DFT results

rock salt rhodium monohydride, (211) surface | r2SCAN meta-GGA | work function: 5.5 eV
HfZr2 intermetallic [C2/m], (401) surface | r2SCAN meta-GGA | work function: 3.8 eV
AcNiGe2 [Pmmn], (010) surface, no spin | r2SCAN meta-GGA | work function: 3.5 eV
lanthanum rhodium silicide (La2RhSi2) [C2/m], (20-1) surface | r2SCAN meta-GGA | work function: 2.2 eV
LiRaPt2Al2 [P-3m1], (0001) surface | r2SCAN+rVV10 | work function: 1.9 eV
NiAl12 intermetallic [I4/mmm], (107) surface, no spin | r2SCAN meta-GGA | work function: 4.2 eV
LaPd2Tl intermetallic [Fm-3m], (110) surface | r2SCAN meta-GGA | work function: 2.9 eV
CsPt5GaBi2 intermetallic [P4/mmm], (001) surface | r2SCAN+rVV10 | work function: 1.7 eV
rock salt zirconium(III) nitride, (100) surface | r2SCAN+rVV10 | work function: 2.2 eV [measured: ZrN (Fm-3m): work function = 3.9 eV]
epsilon-tantalum(III) nitride [P-62m], (10-11) surface | r2SCAN+rVV10 | work function: 4.1 eV [measured: TaN (phase not stated): work function = 4.3 eV (film, approximate, gate metal)]
ZrGa2 intermetallic [Cmcm], (010) surface | r2SCAN meta-GGA | work function: 4.0 eV
alpha-thorium disilicide, (001) surface | r2SCAN+rVV10 | work function: 4.5 eV